Formula	Space group	Method	Result
AlZn$_{2}$Pt$_{3}$	Cmmm	HSE06	wavenumber of the lowest-lying optical phonon at the Brillouin zone centre (negative if imaginary) -41.81 cm-1
Pt$_{5}$Pd$_{3}$	Amm2	EAM (force field)	bulk modulus 263 GPa
Ga$_{6}$PdCa	P4/mmm	MACE-MPA-0 (machine-learned potential)	average volume per atom 20 Å3/atom
PdRhLaCa	C2	PET-OMat-S (machine-learned potential)	highest Gamma-point phonon wavenumber of the calculated cell 181.4 cm-1